- RuPt3 (P4/nmm): r2SCAN meta-GGA smallest ruthenium–ruthenium separation d_min 2.60 Å, smallest platinum–platinum separation d_min 2.74 Å